r2SCAN meta-GGA run on NbN (space group P-6m2), ruthenium incorporated on the nitrogen sublattice (remark: not checked against measurements; may not be converged with the cell's size) finished: E_sol(Ru) vs. bulk Ru and N2 = 10.08 eV
r2SCAN meta-GGA run on TaC (space group Fm-3m), Cl trapped at a vacancy of Ta, Cl next to 5 Ta and 9 C, host C displaced off the lattice sites, including the vacancy's formation, Cl taken from HCl with release of H2, removed Ta referred to the pure element (remark: not checked against measurements) finished: energy of solution ΔE_sol (ZPE not included) = 8.04 eV, ZPE-corrected solution energy = 8.04 eV